Computed values

1. a-In-Ga-O (cation ratio In:Ga = 3:1), O atom (of a hydroxyl; neighbours In at 2.25 Å (which has 6 O), Ga at 2.28 Å (5 O), In at 2.29 Å (4 O); H at 1.003 Å; 1.0 Å from the defect) at interstitial H (charge -1; as a hydroxyl; nearest metals In at 2.6 Å, In at 2.6 Å, In at 2.7 Å, Ga at 2.8 Å and Ga at 2.9 Å): r²SCAN ΔSCF (remark: a learned potential made the glass; it may ionize in a larger cell; metals trap two of the electrons, and in HSE06 such forms are almost never as stable as charge +1; without the cell's charged background, about 0.2 eV higher per unit of positive charge) O 1s core-level shift (CLS) from the mean O binding energy in the pristine film 0.81 eV
2. SiO2(101) (α-cristobalite) with 4.9 F nm⁻², ligand transfer F* + SOCl2 → Cl* + SOFCl, which hands Cl to a top Si atom (originally bonded to 3 O and 1 F), 1.63 nm² cell: r²SCAN+rVV10 interatomic Cl-Si distance in the activated complex (bond made by the reaction) 2.14 angstrom, interatomic S-F distance in the activated complex (bond made by the reaction) 2.18 angstrom, r(S-Cl) at the TS, bond broken 2.95 angstrom, r(F-Si) at the TS, bond broken 1.85 angstrom, lower bound on ν‡, the imaginary frequency at the saddle point 238 cm⁻¹
3. B2 InPd: r2SCAN a-axis length 3.2676 angstrom; vs measured: a = 3.25 Å (B2)
4. Hf(NEtMe)4 adsorbed on bare Ir(111), coverage 0.63 per nm², intact: r²SCAN+rVV10 deformation energy of the substrate 0.41 eV, adsorbate deformation energy 3.43 eV, interaction energy between the distorted adsorbate and distorted surface -7.59 eV, dispersion component of the adsorption energy from the nonlocal correlation functional -1.73 eV
5. Gd-doped tetragonal (P42/nmc) HfO2 with Gd on 6.25% of cation sites and compensating vacancies on 1.56% of O sites, stress-free, one quasi-random Hf30Gd2O63 cell: LDA (remark: the same calculation in r2SCAN+rVV10 missed its lab check) energy referenced to the polar Pca21 structure 24.9 meV per formula unit
6. initially bare amorphous HfO2, after adsorbing 10.0 HBr per nm², 1.20 nm² cell: HSE06//r²SCAN+rVV10 (remark: a rebuilt layer, which a real surface needn't reach; one patch of a glass that a learned potential made) vacuum potential energy step change from the unmodified surface, relative to the deep-slab potential 0.94 eV
7. [Ru(C2H7NO)2(H2O)2]³⁺ dissolved in water, octahedral, doublet, ligand bound by 2 alcohol OH and 2 amine N, protonated at coordinated alcohol O ×2; ligand, in any protonation state: ethanolamine: ωB97M-V/SMD//B3LYP-D4 with no outer waters IAO charge on Ru 1.31 e, mean intrinsic atomic orbital charge per ethanolamine ligand 0.61 e, mean IAO partial charge on the H₂O ligands 0.24 e, IAO charge on the most positive H 0.459 e, spin density condensed to the ruthenium atom 0.95
8. layered hexagonal (held flat) AlN with Lu on 8.33% of the cation sites, stress-free, one quasi-random Al44Lu4N48 cell: HSE06 on r²SCAN+rVV10 geometries (remark: this method missed its lab check) calculated band-gap energy (counting any defect levels) 4.2 eV
9. bare α-Al2O3(0001), ordered monolayer of the phosphonic acid C18H39O3P (R-PO(OH)2 → RPO3H* + H*, R = octadecyl, H* on a surface anion), 3.41 molecules per nm², 2 per cell: rev-vdW-DF2 (remark: this kind of calculation missed its lab check; such tilts were far too large; protons moved, so the layer isn't quite the equation's product; includes a rearrangement of the surface) mean polar angle of the tail axes w.r.t. the surface normal 53 deg
10. gaseous MgH(OH), name: hydrido(hydroxo)magnesium: binary-encounter-Bethe (BEB) theory on Hartree-Fock orbitals with an ωB97M-V threshold (remark: not checked against measurements) ionization rate constant Kiz for Maxwellian electrons at Te = 2 eV 1.6e-16 m³/s, ionization rate constant Kiz for Maxwellian electrons at Te = 3 eV 1.3e-15 m³/s, ionization rate constant Kiz for Maxwellian electrons at Te = 5 eV 8.4e-15 m³/s, ionization rate constant Kiz for Maxwellian electrons at Te = 10 eV 4e-14 m³/s
11. clean TiN(100), C atom (bonded to 3 H and N; one of 3 alike) of intact adsorbed NMe3, coverage 0.86 per nm²: r²SCAN ΔSCF on r²SCAN+rVV10 geometries (remark: its lab check passed, but had no case like this; the hole is probably overscreened in this small cell) C 1s core-level binding energy relative to EF (calibrated against one experimental peak) 287.10 eV
12. CH3C(O)OOH + Ge(OH)2(SiH3)2 → CH3COOH + Ge(OH)2(SiH3)(OSiH3) (in water), undissociated molecules at 1 mol/L in pure water, no explicit solvent: ωB97M-V/SMD//B3LYP-D4 (remark: checked against only a few measurements) ΔG_rxn at 25 °C -459.9 kJ mol⁻¹, ΔE_elec of reaction -467.0 kJ mol⁻¹